{"formula": "Zn2HgSTeSe", "sg": "Cm, no. 8", "xc": "r²SCAN", "remark": "doubtful: it includes the strain energy of another functional's geometry", "energy of mixing from HgZn2SSe2 and HgZn2STe2 in the P3m1 structure [meV/atom]": 4.881}